Q: What does r2SCAN+rVV10//rev-vdW-DF2 give for the reaction cyclo[C(C(C)(CH))CHCHCCHCH]* → CHCHC(C(C)(CH))CHCHC* on Ru(10-11) (remark: the same calculation in rev-vdW-DF2 missed its lab check)?
A: The forward activation barrier from the adsorbed reactant is 1.10 eV.

Q: What does DD-PBE0 give for F on O's site in amorphous In-Zn oxide (In:Zn = 1:1) (at an O site originally bonded to Zn at 1.96 Å, In at 2.02 Å, In at 2.14 Å, Fermi level at the conduction band minimum, against ½F2 and ½O2) (remark: a learned potential made the glass; not checked against measurements; one site in one model)?
A: The formation energy of the defect in the +1 charge state is -1.16 eV and the formation energy of the defect in the -1 charge state is 0.20 eV.

Task: estimate the r2SCAN+rVV10 result for a Cl atom (bonded to 3 Ir of the surface; one of 2 alike) of the adsorbed product of the step TiCl3* → TiCl2* + Cl* (earlier: TiCl4 dissociates at its bond to Cl) on uncovered (111) face of iridium (coverage 0.98 per nm²) (remark: the product may have lower forms).
Answer: shortest adsorbate–surface Cl–Ir distance 2.44 Å, longest Cl–Ir bond length to the surface 2.55 Å and z − z(top heavy atom of the adsorbate-free surface) 1.9 Å

Q: What does r2SCAN+rVV10 give for the removal of one surface atom as H2O(g) on HBr-adsorbed a-InGaZnO4 (6.0 HBr/nm², initially bare surface) (1.16 nm² cell) (remark: not checked against measurements; a rebuilt layer, which a real surface needn't reach; an upper bound; one patch of a glass that a learned potential made)?
A: The minimum removal energy over the sites sampled, any ligands coming from the surface is 1.69 eV.

Q: What does harmonic transition-state theory on optB88-vdW//rev-vdW-DF2 give for the reaction CH3CHCH* → CH2CHCH* + H* on Si-terminated C54-TiSi2(111) (remark: the same calculation in rev-vdW-DF2 missed its lab check on barriers)?
A: The log₁₀ of the forward rate constant kf (s⁻¹) at 200 °C is -0.2, the log₁₀ of the forward rate constant kf (s⁻¹) at 300 °C is 2.1, the log₁₀ of the forward rate constant kf (s⁻¹) at 400 °C is 3.7 and the log10(k_rev/s⁻¹) at 300 °C, per site at unit coverages is 3.3.

Task: estimate the optB88-vdW//rev-vdW-DF2 result for *CH3C(C)C(CH2)CH2 → *CH2CCH2 + *CH3CC on the Al-terminated (100) facet of RuAl (remark: not checked against measurements).
Answer: reaction energy with each species adsorbed separately 0.45 eV

Task: estimate the PBEsol result for hcp-Re symmetric tilt GB, GB plane (11-23), tilt axis [1-100] (remark: the same calculation in r2SCAN missed its lab check).
Answer: γGB 1.603 J/m²

Q: What does HISS give for a V_O–H complex near the a-Al2O3/bixbyite In2O3(001) interface (5.2 Å into the amorphous Al2O3 from interface 1) (remark: one site in one model; the defect moves or rebonds away from this site; the passivant doesn't stay bonded at the defect; includes a wider rearrangement of the stack; not checked against measurements)?
A: The BE w.r.t. free H atom (positive = bound, EF at bixbyite In2O3 CB edge) is 4.88 eV.

Task: estimate the PBEsol on rescaled r2SCAN geometries result for an isolated [100] nanowire with a diameter of 0.96 nm, made of cubic AlIr [#221] (16 atoms per repeat, as Al8Ir8) (remark: this method missed its lab check on elements' work functions).
Answer: electron work function 4.62 eV

Task: estimate the RPBE//r2SCAN+rVV10 result for the reaction CoCl2(NH3)2* → CoCl2(NH3)2(g) at the added Co atom (originally bonded to 3 Co) on Co(0001) with one atom added on the surface (1.31 nm² cell) (remark: not checked against measurements; a state may be metastable; another spin state is close in energy).
Answer: desorption energy of the volatile etch product 1.22 eV

Task: estimate the r2SCAN result for the O primary knock-on atom (PKA) in Al2O3 (corundum structure, bonded to 4 Al, 190-atom cell at 0 K, kicked along [1 -0.64 -0.36 -0.5], 54° from pointing at a bonded neighbour, on a line that passes 0.7 Å from the O atom 2.6 Å ahead, one trajectory after a recoil of 32.6 eV) (remark: not checked against measurements).
Answer: highest potential energy of any trajectory frame, referenced to the ideal crystal 25.91 eV

Task: estimate the optB88-vdW//r2SCAN+rVV10 result for the reaction O-[C3H9Si]* + MoCl5 → O-MoCl4* + [C3H9Si]Cl at a full inhibitor layer of (dimethylamino)trimethylsilane (bound by SiMe3(NMe2) + H* → SiC3H9* + C2H7N; 3.0 per nm²) on hydroxylated monoclinic ZrO2(-111) facet bearing 4.5 bridging OH groups per square nanometer (1.33 nm² cell) (remark: not checked against measurements; a surface atom is drawn up, over an unknown barrier; other bonds change too).
Answer: adsorbed-product state energy with respect to the isolated reactants -1.49 eV and reaction energy to the fully separated products, referenced to the separated reactants -1.08 eV